Simulation summary

DFT-PBEsol predicts that an atomically thin sheet of Pt2SSe3 (both in-plane lattice constants changed by +1%) (remark: doubtful) has an ionisation energy of 5.63 eV.
PBE+D3(BJ) gives tetragonal Fe2PBr [P4mm] (in the ferromagnetic phase) a formation energy of -0.08 eV per atom.